Calculated properties

r²SCAN+U, at the ground state's structure run on cubic Sr6ZrO8 (No. 225) finished: predicted Ce³⁺ 5d level position below the host CBM = 0.67 eV
r²SCAN+U run on rhombohedral MgFe2PdO6 (No. 146) finished: crystal density = 5.45 g cm⁻³, E_hull (compound itself excluded from the hull) = 34 meV/atom
r2SCAN run on Ca2Ni3Si5 (Ibam) finished: ΔEf = -0.60 eV/atom
r²SCAN+rVV10 run on tetragonal ordered Sn0.75Si0.25 (No. 115) finished: net spin moment = 0.00 μB per atom
r2SCAN run on Zr2NiP (P21/m) finished: G-modulus = 91 GPa, Young's modulus = 230 GPa
r²SCAN+rVV10 run on orthorhombic SnSbSe2Cl (No. 62) finished: cell volume per atom = 29.4 Å³ per atom
r²SCANh run on tetragonal Zn32O16TeSe15 (No. 82) finished: net spin moment = 0.00 μB per atom
PBEsol run on triclinic LiSrHf7O16 (No. 1) finished: cell volume per atom = 12.3 Å³ per atom
r2SCAN run on PrMg2Ni7Al2 (R-3m), (10-11) surface, no spin finished: electron work function = 3.24 eV
r2SCAN run on cubic PtSnTe (No. 198), (110)-oriented surface finished: surface energy γ = 0.95 J/m²
HSE06 run on monoclinic Pb2O3 (No. 14) finished: calculated band gap Eg = 2.02 eV
r²SCAN+rVV10 run on monoclinic ReSb7As24Te48 (No. 8) finished: incompressibility = 23 GPa
DD-r²SCANH with spin-orbit coupling run on orthorhombic RbGe3As3 (No. 62) finished: difference between the lowest direct and fundamental band gaps (E_dir − Eg) in DD-r2SCANH = 0.04 eV
r²SCAN+rVV10 run on tetragonal ordered HgSn0.5Si0.5As2 (No. 82), (211)-oriented surface finished: surface energy γ = 0.63 J/m²
r2SCAN run on orthorhombic TmPdSn (No. 62) finished: ΔEf = -0.96 eV/atom
LDA run on orthorhombic ScGe3 (No. 63) finished: crystal density = 6.26 g cm⁻³, E_hull (compound itself excluded from the hull) = 13 meV/atom, DOS at EF = 0.33 per eV per atom